First-principles data

W₄MoS₆Te₄ (space group Cm)
functional: PET-MAD-S 1.6+D3(BJ) (machine-learned potential)
volume: 21.2 Å³/atom

W₂Fe₃P (space group P6₃/mmc)
functional: GGA-PBEsol
volume: 11.7 Å³/atom

Ga₈S₈Te₃Se (space group Pmm2)
functional: r2SCAN meta-GGA
volume: 25.7 Å³/atom

Ta₄Mo₂ZnGa₃ (space group Amm2)
functional: PET-OMAD-S (machine-learned potential)
volume: 15.6 Å³/atom

SrMg₂CrN₄ (space group Pmn2₁)
functional: r2SCAN+rVV10
volume: 13.5 Å³/atom

TaW₄Al₆ (space group Amm2)
functional: r2SCAN meta-GGA
volume: 15.3 Å³/atom

RbMg4As3 (space group P4/mmm)
functional: HSE06 hybrid DFT
volume: 26.2 Å³/atom

Cd3ZnS3Te (space group Cm)
functional: r2SCAN meta-GGA
volume: 26.1 Å³/atom

ordered Mg₀.₅Zn₀.₅O (space group I4₁/amd)
functional: GGA-PBEsol
volume: 9.5 Å³/atom

Ti₂C (space group P6̄2m)
functional: GGA-PBEsol
volume: 11.3 Å³/atom

Sb₆S₃Se₂Te₄ (space group Cm)
functional: HSE06+D3
volume: 28.8 Å³/atom

CdZnSSe (space group Pm)
functional: MACE-MPA-0 (machine-learned potential)
volume: 24.9 Å³/atom

PrSn₂ (space group Cmmm)
functional: r2SCAN meta-GGA
volume: 27.7 Å³/atom

FeCoGe4 (space group Cmmm)
functional: r2SCAN meta-GGA
volume: 16.6 Å³/atom

ordered Ba₀.₅Ca₀.₅S (space group P6₃/mmc)
functional: PET-OMat-S (machine-learned potential)
volume: 28.0 Å³/atom

Ni₆In₂N (space group Fm3̄m)
functional: GGA-PBEsol
volume: 11.7 Å³/atom

ordered InTe₀.₅S₀.₅ (space group R3m)
functional: r2SCAN+D3(BJ)
volume: 31.1 Å³/atom

MoInO4 (space group Cmmm)
functional: GGA-PBEsol
volume: 12.0 Å³/atom

Cr3MnO8 (space group Cm)
functional: PET-OMat-S (machine-learned potential)
volume: 11.5 Å³/atom

Cd₂Zn₄S₂Te₃Se (space group Cm)
functional: HSE06 hybrid DFT
volume: 26.8 Å³/atom

Hf4ZrC2N3 (space group I4mm)
functional: GGA-PBEsol
volume: 11.8 Å³/atom

Li₂CdSiSe₂STe (space group Cm)
functional: MACE-MPA-0 (machine-learned potential)
volume: 25.1 Å³/atom

Zn₂SnSiN₄ (space group Pmn2₁)
functional: HSE06 hybrid DFT
volume: 11.7 Å³/atom

Pt₃In₂Sb (space group Cmcm)
functional: r2SCAN meta-GGA
volume: 20.4 Å³/atom

Sc₇Ge₂Te₂ (space group Imm2)
functional: r2SCAN+rVV10
volume: 22.2 Å³/atom

HfZr₂Pt₂Se₁₀ (space group C2/m)
functional: HSE06+D3
volume: 24.5 Å³/atom

KLi₂AgI₄ (space group Aem2)
functional: GGA-PBEsol
volume: 37.2 Å³/atom

NiAlGe (space group F4̄3m)
functional: MACE-MPA-0 (machine-learned potential)
volume: 15.1 Å³/atom

Cr12Sn3Si (space group Fm-3)
functional: MACE-MPA-0 (machine-learned potential)
volume: 13.1 Å³/atom

CaLa₂ThN₄ (space group I4/mmm)
functional: r2SCAN+D4
volume: 17.6 Å³/atom

Ru3CuAl6 (space group Amm2)
functional: r2SCAN+D3(BJ)-ATM
volume: 13.4 Å³/atom

Zr₂Ti₂CuAg (space group P4mm)
functional: PET-OMat-S (machine-learned potential)
volume: 18.4 Å³/atom